Computed values

HSE06 predicts that substitutional N on the O site in amorphous In-Zn-O (In:Zn = 2:1) (on a host O site, original nearest neighbours Zn (2.07 Å), Zn (2.10 Å), In (2.17 Å) and In (2.32 Å)) (remark: a learned potential made the glass; not checked against measurements, and a related check on crystals missed; a single hole may be bound too weakly; one site in one model) has a (0/1+) defect level below the bottom of the conduction band of 0.36 eV, a (1−/0) defect level below the bottom of the conduction band of 0.39 eV, a (0/1+) defect level above the top of the valence band of 1.54 eV and a (1−/0) defect level above the top of the valence band of 1.51 eV. LDA predicts that TiO2:La,Li (rutile, 1 La_Ti + 1 Li_i in 8 f.u.) (lowest-energy configuration found, relaxed to zero stress, space group P1, ideal rutile axes with a ≤ b, single domain at 0 K and constant strain) (remark: the same calculation in r2SCAN+rVV10 missed its lab check; the rutile cell is partly reconstructed; the cell is polar, so this may be a frozen ferroelectric's response; undoped rutile TiO2 comes out much too soft) has a lowest principal static k-value of 15.2, an intermediate principal value of the static permittivity tensor of 38.3 and a static relative permittivity εr (maximum principal value) of 51.6. DD-PBE0 on HSE06 geometries gives the As-C pair (As_Si–C_Si) in α-quartz silicon dioxide in P3221, no. 154 (charge 0, spin 1/2, about C1 symmetry, nucleus: As with 4 O at 1.73 to 1.90 Å, part of the defect and with the most spin) (remark: this charge is never the stable one; the isotropic part lacks core polarization) a ⁷⁵As isotropic hyperfine coupling constant a_iso of 4035 MHz and a ⁷⁵As anisotropic hyperfine constant b (A∥ = a + 2b) of 99.0 MHz. LAK on r2SCAN geometries predicts that an O atom (bonded to 2 Ga; to 2 Ga and 1 Zn without the defect; 3.78 Å from the defect) at interstitial H (charge -1; as a hydroxyl; nearest metals Ga at 2.4 Å, In at 2.8 Å, In at 2.8 Å, Ga at 2.9 Å and Zn at 2.9 Å) in amorphous InGaZnO4 of low density (5.53 g/cm³) (remark: such values missed their lab check; a learned potential made the glass; it may ionize in a larger cell; metals trap two of the electrons, and in HSE06 such forms are almost never as stable as charge +1; includes a lasting rearrangement of the glass) has a NQCC C_Q for ¹⁷O of 5.34 MHz. ωB97M-V/SMD//B3LYP-D4 gives the first transition state in the aqueous cleavage of the Si-N bond of SiCl(OH)2-NHSiH3 (a cluster model of nitride with leftover Cl) by OH⁻ (3 further explicit waters, etchant at 1 mol/L, associative path; at this point: Si-O forms and H transfer) a Si–N(leaving group) Wiberg bond index of 0.76, an IAO atomic charge at the Si centre of 1.71 e, a partial charge on the leaving nitrogen from intrinsic atomic orbital analysis of -1.19 e and a Wiberg bond index (WBI) for the incipient Si–O bond of 0.14. PBE0-D3(BJ)//ωB97X-D3(BJ) predicts that gaseous Ti(NH2)3 (name: triamidotitanium) (remark: not checked against measurements) has an IP_vert of 6.55 eV and an adiabatic ionization potential of 6.37 eV. r2SCAN-D4/SMD//B3LYP-D4 gives the reaction of H2O with Ge(OH)2(OGeH3)2 in water to give GeH3(OH) and Ge(OH)3(OGeH3) (pure water as a continuum only, non-dissociated solutes at 1 mol/L) (remark: checked against only a few measurements) a reaction Gibbs energy ΔrG at 25 °C of -6.7 kJ mol⁻¹. HSE06 predicts that Be on Hf's site in monoclinic HfO2 in P21/c (charge -2, Be relaxed off the site, like an interstitial beside a vacancy) has a minimum beryllium–oxygen separation within the combined coordination environment of Be and its starting site of 1.52 Å, a Be–O bond-stretching force constant (closest O atom among the neighbours of Be and of its original site) of 12.8 eV/Å², a beryllium–oxygen separation (2nd closest O atom neighbouring Be or its initial position) of 1.54 Å, a Be–O stretching force constant for the 2nd nearest O atom among the neighbors of Be and of its initial site of 10.7 eV/Å², an interatomic distance from Be to its 3rd nearest O among the neighbours of Be and of its original site of 1.58 Å and a Be–O bond-stretching force constant (3rd closest O atom among the neighbours of Be and of its original site) of 8.5 eV/Å².